Q: What does r²SCAN on HSE06 geometries give for C_i–C_i in cubic diamond (C) (charge -1, spin 1/2, about C1 symmetry, nucleus: C with 4 C at 1.49 to 1.58 Å, 4.11 Å from the atom with the most spin) (remark: in a test radical the isotropic part was over 25% off the all-electron value)?
A: The carbon-13 contact hyperfine coupling is 55.7 MHz and the ¹³C anisotropic hyperfine parameter b (A∥ = a + 2b) is 4.13 MHz.

Task: estimate the PBEsol + Boltzmann transport with a constant relaxation time result for hexagonal Si2Y (structure optimized with r2SCAN) (remark: the same calculation in r2SCAN missed its lab check on Hall coefficients for a constant mean free path; the lattice has imaginary phonons at 295 K in one or more functionals; the mean Hall coefficient's sign depends on the scattering that is assumed).
Answer: ordinary Hall effect (OHE) coefficient in a weak a-axis magnetic field at 295 K (negative for electrons) -0.879 ×10⁻¹⁰ m³/C, ordinary weak-field Hall coefficient at 295 K with the field along the c axis (negative for electron-like carriers) 0.228 ×10⁻¹⁰ m³/C and 295 K ordinary Hall coeff. (low field, avg. over directions, − for electrons, + for holes) -0.510 ×10⁻¹⁰ m³/C

Task: estimate the rev-vdW-DF2//r²SCAN+rVV10 result for the reaction Sc(Me2amd)3* → Sc vacancy + Sc(Me2amd)3(g) (Me2amd = N,N'-dimethylacetamidinate) at a top Sc atom (originally bonded to 5 F) on ScF3(100) at its fivefold site (1.62 nm² cell) (remark: not checked against measurements; a state may be metastable; includes a rearrangement of the surface; the vacancy's form may be peculiar to r2SCAN+rVV10).
Answer: ΔE_des of the etch product 3.87 eV

Task: estimate the r²SCAN on r²SCAN+rVV10 geometries result for a C atom (bonded to O and 2 C; C-O 1.27 Å, C-C 1.39 to 1.54 Å) of intact adsorbed hexafluoroacetylacetone (enol) on amorphous Al2O3 with 7.2 OH per nm² (coverage 0.90 per nm²) (remark: one small patch, and a learned potential made the glass; the surface is metastable, as it has a lower form; less sure, as electrons probably drifted into a level that the hole pulls down).
Answer: final-state Bader charge of C, including the core-hole charge -0.26 e and Bader electrons gained by the adsorbate upon core-hole creation (overestimates the charge transfer) 0.32